Simulation summary

| Formula | Symmetry | Case | Functional | Remark | Vacuum work function [eV] |
|---|---|---|---|---|---|
| Ti5Mo3 | P4/mmm | (110) surface, 6.7 Å film | PBEsol | - | 4.73 |
| MgPt2Ta (110) surface | P4/mmm, tetragonal | 12.1 Å thick film | rev-vdW-DF2 | - | 4.72 |
| CoTi | - | film with its surfaces parallel to the (001) planes, approximately 8 Å thick, with Ir on the outermost Co sites | HSE06 | - | 4.82 |
| TiTa2NbC4 | I-4m2 | (100) surface, 11.0 Å film | HSE06 | - | 3.54 |
| Ge2NY4 (001) surface | I4/mmm, tetragonal | 7.5 Å thick film | PBEsol | - | 2.88 |
| Ir4Zn5 (110) surface | I4/mmm, tetragonal | 11.2 Å thick film | HSEsol | - | 5.12 |
| Zr2RuZn | P4/mmm | (110) surface, 6.9 Å film | HSE06 | - | 4.09 |
| Co2Mn5 (100) surface | C2/c, monoclinic | 10.7 Å thick film | PBEsol | doubtful | 4.05 |